Boltzmann equation in r2SCAN+rVV10 run on GaIn3LiP3TeS (Imm2), temperature: 300 finished: lattice thermal conductivity (κ_xx + κ_yy + κ_zz)/3 at room temperature (r2SCAN, BTE) = 10.80 W m-1 K-1, vdW-corrected r2SCAN phonon thermal conductivity κ_ph in the direction of poorest heat conduction at room temperature = 3.01 W m-1 K-1, lattice thermal conductivity anisotropy κ_max/κ_min at room temperature (dispersion-corrected r2SCAN) = 5.3, r2SCAN+vdW average phonon linewidth-to-frequency ratio at room temperature = 0.7 %, relative coherence contribution to the lattice thermal conductivity at room temperature (BTE, r2SCAN) = 0.62 %
Boltzmann equation in r2SCAN run on ZnBaBr4 (Pnna), temperature: 300 finished: lattice thermal conductivity (κ_xx + κ_yy + κ_zz)/3 at room temperature (r2SCAN, BTE) = 0.50 W m-1 K-1, lattice contribution to the thermal conductivity along the least conducting axis at room temperature, calculated by solving the BTE with the r²SCAN functional = 0.38 W m-1 K-1, κ_L,max/κ_L,min at room temperature (r2SCAN, BTE) = 1.60, mean fractional phonon linewidth ⟨Γ/ω⟩ at room temperature from r²SCAN = 4.6 %, wave-like tunneling fraction of the lattice thermal conductivity at room temperature calculated with r2SCAN = 30 %
Boltzmann equation in r2SCAN run on BaCdO2 (Pnma), temperature: 300 finished: lattice thermal conductivity (κ_xx + κ_yy + κ_zz)/3 at room temperature (r2SCAN, BTE) = 3.62 W m-1 K-1, lattice contribution to the thermal conductivity along the least conducting axis at room temperature, calculated by solving the BTE with the r²SCAN functional = 3.42 W m-1 K-1, κ_L,max/κ_L,min at room temperature (r2SCAN, BTE) = 1.17, mean fractional phonon linewidth ⟨Γ/ω⟩ at room temperature from r²SCAN = 3.9 %, wave-like tunneling fraction of the lattice thermal conductivity at room temperature calculated with r2SCAN = 9.00 %
Boltzmann equation in r2SCAN run on Al2ZnSiN4 (Pmn21), temperature: 300, grain: 20 finished: lattice thermal conductivity (κ_xx + κ_yy + κ_zz)/3 at room temperature (r2SCAN, BTE) = 68.22 W m-1 K-1, lattice contribution to the thermal conductivity along the least conducting axis at room temperature, calculated by solving the BTE with the r²SCAN functional = 60.29 W m-1 K-1, κ_L,max/κ_L,min at room temperature (r2SCAN, BTE) = 1.23, ⟨Γ/ω⟩ (phonon BTE, r2SCAN, 300 K) = 0.47 %, relative coherence contribution to the lattice thermal conductivity at room temperature (BTE, r2SCAN) = 0.31 %, isotropically averaged lattice contribution to the thermal conductivity for a crystallite size of 20 nm at room temperature (DFT, r2SCAN) = 8.1 W m-1 K-1
Boltzmann equation in r2SCAN run on MgGe(BO3)2 (R-3), temperature: 300 finished: lattice thermal conductivity (κ_xx + κ_yy + κ_zz)/3 at room temperature (r2SCAN, BTE) = 18.80 W m-1 K-1, κ_lat along the lowest-conductivity axis (T = 300 K, r²SCAN) = 12.8 W m-1 K-1, κ_L,max/κ_L,min at room temperature (r2SCAN, BTE) = 1.70, ⟨Γ/ω⟩ (phonon BTE, r2SCAN, 300 K) = 0.75 %, relative coherence contribution to the lattice thermal conductivity at room temperature (BTE, r2SCAN) = 1.52 %
Boltzmann equation in r2SCAN+rVV10 run on CdMgSe4 (R-3), temperature: 300 finished: lattice thermal conductivity (κ_xx + κ_yy + κ_zz)/3 at room temperature (r2SCAN, BTE) = 1.60 W m-1 K-1, lattice contribution to the thermal conductivity along the least conducting axis at room temperature, calculated by solving the BTE with the r²SCAN functional = 1.58 W m-1 K-1, κ_L,max/κ_L,min at room temperature (r2SCAN, BTE) = 1.04, ⟨Γ/ω⟩ (phonon BTE, r2SCAN, 300 K) = 2.37 %, relative coherence contribution to the lattice thermal conductivity at room temperature (BTE, r2SCAN) = 14.84 %
Boltzmann equation in r2SCAN+rVV10 run on CdZn2I6 (Fdd2), temperature: 300 finished: lattice thermal conductivity (κ_xx + κ_yy + κ_zz)/3 at room temperature (r2SCAN, BTE) = 0.20 W m-1 K-1, lattice contribution to the thermal conductivity along the least conducting axis at room temperature, calculated by solving the BTE with the r²SCAN functional = 0.15 W m-1 K-1, κ_L,max/κ_L,min at room temperature (r2SCAN, BTE) = 1.72, r2SCAN+vdW average phonon linewidth-to-frequency ratio at room temperature = 6.3 %, off-diagonal share of the phonon thermal conductivity at room temperature (r2SCAN including dispersion interactions) = 45 %
Boltzmann equation in r2SCAN run on CoF2 (Pa-3), temperature: 300 (remark: without scattering by spins) finished: lattice thermal conductivity (κ_xx + κ_yy + κ_zz)/3 at room temperature (r2SCAN, BTE) = 5.39 W m-1 K-1, lattice contribution to the thermal conductivity along the least conducting axis at room temperature, calculated by solving the BTE with the r²SCAN functional = 5.39 W m-1 K-1, κ_L,max/κ_L,min at room temperature (r2SCAN, BTE) = 1.00